Computed values

bare Ru(0001) surface, surface Ru atom (bonded to 9 Ru, and to Cl of the adsorbate; level with the adsorbate-free surface's top heavy atom; one of 4 alike) beside reacted SiMe2Cl2 (split into C2H6ClSi (on Ru) and Cl (on Ru)), coverage 0.99 per nm²; r²SCAN+rVV10 (remark: other products may be lower); minimum Ru–Ru bond length 2.58 Å; largest bonded Ru–Ru distance 2.76 Å; length of the Ru-Cl bond to the adsorbed species 2.49 Å